DFT results

rVV10 predicts that Sb substituting for S (6-fold site) in PbSnS2 (R3m) (1 in 14) has a substitution energy of 1.8 eV. DFT-HSE06 predicts that Sb on the Sn site (6-fold site) in CaSn₂O₄ (calcium tin oxide) (Imma) (1 out of 8) has a substitution energy of 2.2 eV. rVV10 predicts that the (10-10) surface of ZrCoZn (P-62m) (5.9 Å film) has a work function of 4.0 eV. r2SCAN+SOC predicts that the (110) surface of Zr3AlN (Cmcm) (9.6 Å film) has a density of states within about 0.2 eV of the Fermi level of 0.799 states/eV per atom.